With r²SCAN, we obtain for an In atom (bonded to 6 O; 2.82 Å from the defect) at two interstitial H from a split H2 (charge 0; as one H on metal and a hydroxyl; the metals nearest to either H are Zn at 1.7 Å, Zn at 1.8 Å, Zn at 2.2 Å, In at 2.6 Å and In at 2.8 Å) in amorphous multicomponent oxide with In, Ga and Zn cations in a mole ratio of 2:1:3 (remark: not checked against measurements; a learned potential made the glass; with the core hole its sign may differ) an initial-state contribution to the In 1s binding energy shift from the average over In atoms in the defect-free film of 0.17 eV and an In 1s BE shift (initial state only, same atom, defective minus pristine) of 0.32 eV.
Calculations on an In atom (bonded to 6 O; 3.12 Å from the defect) at an O vacancy with one H 3.6 Å away (charge -1; as H on metal; the missing O was bonded to 3 In and 1 Ga; the metals nearest to the vacant site are Zn at 1.5 Å, Ga at 1.6 Å, In at 2.5 Å, Zn at 2.8 Å and Zn at 3.5 Å) in amorphous multicomponent oxide with In, Ga and Zn cations in a mole ratio of 3:1:2 with r²SCAN (remark: not checked against measurements; a learned potential made the glass; it may ionize in a larger cell; metals trap two of the electrons, and in HSE06 such forms are almost never as stable as charge +1; without the cell's charged background, about 0.2 eV higher per unit of positive charge; with the core hole its sign may differ) yield an initial-state contribution to the In 1s binding energy shift from the average over In atoms in the defect-free film of -0.03 eV and an In 1s BE shift (initial state only, same atom, defective minus pristine) of -0.13 eV.
With r²SCAN, we obtain for an In atom (bonded to 5 O; 2.74 Å from the defect) at interstitial H (charge -1; as a hydroxyl; nearest metals In at 2.1 Å, In at 2.4 Å, In at 2.4 Å, In at 2.7 Å and In at 2.8 Å) in a-In-Ga-O (cation ratio In:Ga = 2:1) (remark: not checked against measurements; a learned potential made the glass; the structure isn't a minimum in HSE06; it may ionize in a larger cell; metals trap two of the electrons, and in HSE06 such forms are almost never as stable as charge +1; without the cell's charged background, about 0.2 eV higher per unit of positive charge; with the core hole its sign may differ) an initial-state contribution to the In 1s binding energy shift from the average over In atoms in the defect-free film of -0.13 eV and an In 1s BE shift (initial state only, same atom, defective minus pristine) of 0.03 eV.
Calculations on an In atom (bonded to 4 O; 3.35 Å from the defect) at an O vacancy holding one H (charge +1; as H on metal; the missing O was bonded to 2 In and 1 Zn; nearest metals Zn at 2.0 Å, In at 2.1 Å, In at 2.5 Å, Zn at 2.8 Å and Zn at 3.2 Å) in amorphous In-Zn oxide (In:Zn = 1:5) with r²SCAN (remark: not checked against measurements; a learned potential made the glass; without the cell's charged background, about 0.2 eV higher per unit of positive charge; with the core hole its sign may differ) yield an initial-state contribution to the In 1s binding energy shift from the average over In atoms in the defect-free film of 0.35 eV and an In 1s BE shift (initial state only, same atom, defective minus pristine) of 0.03 eV.
Calculations on an In atom (bonded to 5 O; 3.60 Å from the defect) at an O vacancy holding one H (charge -1; as H on metal; the missing O was bonded to 1 In and 3 Ga; nearest metals In at 1.5 Å, Ga at 1.7 Å, Ga at 2.1 Å, Ga at 2.7 Å and Ga at 3.0 Å) in a-In-Ga-O (cation ratio In:Ga = 1:1) with r²SCAN (remark: not checked against measurements; a learned potential made the glass; metals trap two of the electrons, and in HSE06 such forms are almost never as stable as charge +1; includes a lasting rearrangement of the glass; without the cell's charged background, about 0.2 eV higher per unit of positive charge; with the core hole its sign may differ) yield an initial-state contribution to the In 1s binding energy shift from the average over In atoms in the defect-free film of 0.10 eV and an In 1s BE shift (initial state only, same atom, defective minus pristine) of -0.07 eV.
Calculations on an In atom (bonded to 6 O; 3.84 Å from the defect) at an O vacancy holding two H (charge 0; as two H on metals; the missing O was bonded to 1 In, 1 Ga and 1 Zn; nearest metals Ga at 1.8 Å, Zn at 1.9 Å, In at 2.2 Å, Ga at 3.2 Å and Ga at 3.5 Å) in amorphous In-Ga-Zn oxide (In:Ga:Zn = 3:2:1) with r²SCAN (remark: not checked against measurements; a learned potential made the glass; with the core hole its sign may differ) yield an initial-state contribution to the In 1s binding energy shift from the average over In atoms in the defect-free film of -0.01 eV and an In 1s BE shift (initial state only, same atom, defective minus pristine) of -0.03 eV.
Calculations on an In atom (bonded to 6 O; 3.81 Å from the defect) at interstitial H (charge +1; as a hydroxyl; nearest metals In at 2.4 Å, In at 2.7 Å, In at 2.7 Å, In at 2.8 Å and In at 2.8 Å) in non-crystalline In2O3 with r²SCAN (remark: not checked against measurements; a learned potential made the glass; without the cell's charged background, about 0.2 eV higher per unit of positive charge; with the core hole its sign may differ) yield an initial-state contribution to the In 1s binding energy shift from the average over In atoms in the defect-free film of -0.05 eV and an In 1s BE shift (initial state only, same atom, defective minus pristine) of 0.06 eV.
Calculations on an In atom (bonded to 6 O; 3.84 Å from the defect) at an O vacancy with one H 3.9 Å away (charge -1; as H on metal; the missing O was bonded to 1 In, 2 Ga and 1 Zn; the metals nearest to the vacant site are Ga at 1.8 Å, In at 2.0 Å, In at 2.2 Å, Zn at 2.5 Å and In at 3.2 Å) in amorphous multicomponent oxide with In, Ga and Zn cations in a mole ratio of 1:2:1 with r²SCAN (remark: not checked against measurements; a learned potential made the glass; the structure isn't a minimum in HSE06; metals trap two of the electrons, and in HSE06 such forms are almost never as stable as charge +1; without the cell's charged background, about 0.2 eV higher per unit of positive charge; with the core hole its sign may differ) yield an initial-state contribution to the In 1s binding energy shift from the average over In atoms in the defect-free film of -0.44 eV and an In 1s BE shift (initial state only, same atom, defective minus pristine) of 0.02 eV.